Calculated properties

compound  space group  theory  result
Li2ZnSnSe4  Pc  DFT (r2SCAN)  field gradient Vzz (Zn) -0.62 ×10²¹ V/m²; field gradient's asymmetry (Zn) 0.56; quadrupole coupling size (Zn) 1.82 MHz; highest NQR line (Zn) 0.517 MHz; field gradient Vzz (Sn) 0.87 ×10²¹ V/m²; field gradient's asymmetry (Sn) 0.66
tetragonal Ta2W2Ru  I4/mmm  DFT (r2SCAN)  field gradient Vzz (Ta) 1.33 ×10²¹ V/m²; field gradient's asymmetry (Ta) 0.00; quadrupole coupling size (Ta) 102 MHz; highest NQR line (Ta) 21.8 MHz; field gradient Vzz (W) 3.93 ×10²¹ V/m²; field gradient's asymmetry (W) 0.00
monoclinic Au3GaSb  P2_1/m  DFT (r2SCAN)  field gradient Vzz (Ga) -6.28 ×10²¹ V/m²; field gradient's asymmetry (Ga) 0.40; quadrupole coupling size (Ga) 26.0 MHz; highest NQR line (Ga) 13.3 MHz; field gradient Vzz (Sb) -14.4 ×10²¹ V/m²; field gradient's asymmetry (Sb) 0.58
TlNi2S2  I4/mmm  DFT (r2SCAN)  field gradient Vzz (Tl) 0.16 ×10²¹ V/m²; field gradient's asymmetry (Tl) 0.00; field gradient Vzz (Ni) -2.57 ×10²¹ V/m²; field gradient's asymmetry (Ni) 0.00; quadrupole coupling size (Ni) 10.1 MHz; highest NQR line (Ni) 5.03 MHz
Ni12Sn3Ge  P4/mmm  DFT (r2SCAN)  field gradient Vzz (Ge) -1.09 ×10²¹ V/m²; field gradient's asymmetry (Ge) 0.00; quadrupole coupling size (Ge) 5.17 MHz; highest NQR line (Ge) 0.862 MHz
orthorhombic KPdUSe3  Cmcm  r2SCAN+rVV10  field gradient Vzz (K) -0.51 ×10²¹ V/m²; field gradient's asymmetry (K) 0.39; quadrupole coupling size (K) 0.751 MHz; highest NQR line (K) 0.385 MHz
rhombohedral La8SiSe4S3  R-3m  r2SCAN+rVV10  field gradient Vzz (Si) 0.06 ×10²¹ V/m²; field gradient's asymmetry (Si) 0.00; field gradient Vzz (S) -0.76 ×10²¹ V/m²; field gradient's asymmetry (S) 0.38; quadrupole coupling size (S) 1.28 MHz; highest NQR line (S) 0.657 MHz
orthorhombic SrScNi10  Pmmm  DFT (r2SCAN)  field gradient Vzz (Sr) 4.78 ×10²¹ V/m²; field gradient's asymmetry (Sr) 0.22; quadrupole coupling size (Sr) 35.2 MHz; highest NQR line (Sr) 5.85 MHz; field gradient Vzz (Sc) 3.84 ×10²¹ V/m²; field gradient's asymmetry (Sc) 0.17
C28H26N4NiO10  P-1  r2SCAN+rVV10  field gradient Vzz (Ni) -5.87 ×10²¹ V/m²; field gradient's asymmetry (Ni) 0.20; quadrupole coupling size (Ni) 23.0 MHz; highest NQR line (Ni) 11.6 MHz
tetragonal Ca2RhPt3Ga4  P-4m2  DFT (r2SCAN)  field gradient Vzz (Ca) 0.80 ×10²¹ V/m²; field gradient's asymmetry (Ca) 0.09; quadrupole coupling size (Ca) 0.787 MHz; highest NQR line (Ca) 0.168 MHz; field gradient Vzz (Rh) 5.18 ×10²¹ V/m²; field gradient's asymmetry (Rh) 0.00
tetragonal LaVON  P4/nmm  DFT (r2SCAN)  field gradient Vzz (La) -14.1 ×10²¹ V/m²; field gradient's asymmetry (La) 0.00; quadrupole coupling size (La) 70.3 MHz; highest NQR line (La) 15.1 MHz; field gradient Vzz (V) 9.96 ×10²¹ V/m²; field gradient's asymmetry (V) 0.00
tetragonal Zr5Ga  P4/mmm  DFT (r2SCAN)  field gradient Vzz (Ga) -6.10 ×10²¹ V/m²; field gradient's asymmetry (Ga) 0.00; quadrupole coupling size (Ga) 25.2 MHz; highest NQR line (Ga) 12.6 MHz
cubic BaSrInNbO6  F-43m  DFT (r2SCAN)  field gradient Vzz (Ba) 0.00 ×10²¹ V/m²; field gradient Vzz (Sr) 0.00 ×10²¹ V/m²; field gradient Vzz (In) 0.00 ×10²¹ V/m²; field gradient Vzz (Nb) 0.00 ×10²¹ V/m²; field gradient Vzz (O) 2.80 ×10²¹ V/m²; field gradient's asymmetry (O) 0.40
tetragonal Zr2Pd2Cu  P4/mbm  DFT (r2SCAN)  field gradient Vzz (Zr) -4.19 ×10²¹ V/m²; field gradient's asymmetry (Zr) 0.70; quadrupole coupling size (Zr) 17.8 MHz; highest NQR line (Zr) 4.96 MHz; field gradient Vzz (Pd) 10.9 ×10²¹ V/m²; field gradient's asymmetry (Pd) 0.54
orthorhombic iron(III) tantalate (FeTaO4)  Cmmm  r2SCAN+U  field gradient Vzz (Fe) 4.20 ×10²¹ V/m²; field gradient's asymmetry (Fe) 0.81; field gradient Vzz (Ta) 22.9 ×10²¹ V/m²; field gradient's asymmetry (Ta) 0.75; quadrupole coupling size (Ta) 1755 MHz; highest NQR line (Ta) 354 MHz
tetragonal YMnSiN  P4/nmm  DFT (r2SCAN)  field gradient Vzz (Si) -1.60 ×10²¹ V/m²; field gradient's asymmetry (Si) 0.98; field gradient Vzz (N) -0.85 ×10²¹ V/m²; field gradient's asymmetry (N) 0.29; quadrupole coupling size (N) 0.419 MHz; highest NQR line (N) 0.344 MHz